Q: What does PBEsol give for monoclinic Cl2 F4 In1 Tl1 in C2/m?
A: The θ<sub>D</sub> from the mean sound velocity is 219.7 K.